Simulation summary

* individual In atom on the (100) surface of Fe: transition-state theory on RPBE (remark: the same calculation in r2SCAN+rVV10 missed its lab check on barriers; the prefactor is assumed, and may be tenfold off) per-path rate constant for adatom exchange with a surface atom at 25 °C 70 s⁻¹, per-path rate constant for adatom exchange with a surface atom at 100 °C 9400 s⁻¹, per-path rate constant for adatom exchange with a surface atom at 250 °C 2.5e+06 s⁻¹, per-path rate constant for adatom exchange with a surface atom at 400 °C 5.6e+07 s⁻¹
* a single Mo adatom on Al(111) under 1.5% of biaxial compression: transition-state theory on PBEsol with r²SCAN+rVV10's prefactor (remark: not checked against measurements; the search for paths was incomplete; a saddle lies slightly off the traced path; functionals disagree on its spin; the prefactor is assumed, and may be tenfold off) per-path rate constant for adatom exchange with a surface atom at 25 °C 720 s⁻¹, per-path rate constant for adatom exchange with a surface atom at 100 °C 63000 s⁻¹, per-path rate constant for adatom exchange with a surface atom at 250 °C 1e+07 s⁻¹, per-path rate constant for adatom exchange with a surface atom at 400 °C 1.7e+08 s⁻¹